{"compound": "rhombohedral MgPdF6(01-12) with a tetragonal FeSn2(110) overlayer", "method": "r2SCAN+rVV10", "remark": "this method failed a lab check: work of separation", "interfacial work of separation [J m⁻²]": 3.33}
{"compound": "Ca2PbTiO6", "space_group": "P2_1/c, #14", "method": "an optimally tuned hybrid (PBE-based)", "tuned short-range Fock exchange fraction α [%]": 21.6, "WF spread Ω for the orbital used to tune the hybrid [Å²]": 1.16}
{"compound": "tetragonal CdSiAs2(110) with a tetragonal AlGaAs2(100) [zincblende (110)] overlayer", "method": "r2SCAN+rVV10", "interfacial work of separation [J m⁻²]": 1.70, "shortest nearest-neighbour distance across the interface [Å]": 2.40, "interface dipole [eV]": 0.0279}
{"compound": "monoclinic Te2O5(001) with an orthorhombic Y3GaO6(110) overlayer", "method": "r2SCAN+rVV10", "interfacial work of separation [J m⁻²]": 1.41, "shortest nearest-neighbour distance across the interface [Å]": 2.04, "interface dipole [eV]": -1.67}
{"compound": "PdTe2/1L SnSe junction", "method": "r2SCAN+rVV10 with HSE06 band edges", "remark": "this method failed a lab check: a barrier's change between two contacts, against spectra", "electron injection barrier [eV]": 1.10, "hole injection barrier [eV]": 0.446}
{"compound": "cubic C(110) with a trigonal SiO2(01-11) overlayer", "method": "r2SCAN+rVV10", "shortest nearest-neighbour distance across the interface [Å]": 1.41}
{"compound": "MoTeS on MoS2", "method": "HSE06 with r2SCAN's spin-orbit shift", "computed band gap E_g of MoS2 [eV]": 2.07, "computed band gap E_g of MoTeS [eV]": 1.49}
{"compound": "InGaAs (In fraction 0.9375)/InAlAs (In fraction 0.25) heterojunction, strained to AlAs0.375Sb0.625 (001)", "method": "HSE06 + SOC", "CBO (In0.25Al0.75As − In0.9375Ga0.0625As) [eV]": 0.999, "VBO (In0.9375Ga0.0625As − In0.25Al0.75As) [eV]": 0.282, "computed band gap E_g of In0.9375Ga0.0625As [eV]": 0.334, "computed band gap E_g of In0.25Al0.75As [eV]": 1.61}
{"compound": "Hf(10-10)/1L MoTe2 junction", "method": "r2SCAN+rVV10 with HSE06 band edges", "remark": "this method failed a lab check: a barrier's change between two contacts, against spectra", "electron injection barrier [eV]": 0.747, "hole injection barrier [eV]": 0.629}
{"compound": "HgZnSnO4(110) surface", "space_group": "P4_122, #91", "method": "r²SCAN", "E_surf [J m⁻²]": 0.84}
{"compound": "TaOs4Al3", "space_group": "P4/mmm, #123", "method": "r²SCAN", "density ρ [g cm⁻³]": 15.01, "decomposition energy ΔE_d (compound minus competing phases) [meV/atom]": 14, "cohesion energy [eV/atom]": 6.95, "N(E_F) [per eV per atom]": 0.50}
{"compound": "F-43m AlSb(110) on P4/nmm BaHBr(001)", "method": "r2SCAN+rVV10", "interfacial work of separation [J m⁻²]": 0.166, "shortest nearest-neighbour distance across the interface [Å]": 3.63, "interface dipole [eV]": -0.160}